Simulation summary

Q: What does LDA give for hafnium tetrachloride (P2/c, no. 13) (-1% axial strain in the [001] direction)?
A: The calculated minimum vertical band gap is 3.756 eV.

Task: estimate the PET-OMat-S (machine-learned potential) result for In2Ga3As3Bi2 (R3m).
Answer: lowest Γ-point phonon frequency excluding acoustic modes (imaginary reported as negative) 12.78 cm^-1